Computed values

| compound | system | theory | remark | initial-state contribution to the O 1s core-level shift relative to the substrate peak [eV] |
|---|---|---|---|---|
| a-HfO2 (6.7 F/nm²) | O atom (bonded to O and 2 Hf of the surface) of adsorbed atomic O, surface coverage 0.84 nm⁻² | r2SCAN ΔSCF on r2SCAN+rVV10 geometries | its lab check passed, but had no case like this; one small patch, and a learned potential made the glass; the surface is metastable, as it has a lower form; a bond of the surface opens | 1.77 |